Task: estimate the r2SCAN molecular dynamics result for one impact of a neutral 5 eV Cl atom on fluorinated monoclinic HfO2(-111), with 18.3 F per nm² (incident along the normal, aimed at a point 0.1 Å from the highest Hf atom, on a line that passes 0.54 Å from F 1.8 Å above the top and 0.10 Å from Hf at the top, slab at 0 K) (remark: not checked against measurements; the total energy wasn't well conserved; the error in the total energy is over a tenth of the energy lost; one trajectory, not a mean).
Answer: kinetic energy of the reflected chlorine atom 0.36 eV and E<sub>out</sub>/E<sub>in</sub> for reflected Cl 7.1 %